## Ta₂Mg₃N₄ (P2₁/m, #11), without spin polarization
r²SCAN results
mass per unit volume: 7.85 g/cm³
atomisation energy per atom: 5.64 eV atom⁻¹
total density of states (TDOS) at E_F: 0.104 per eV per atom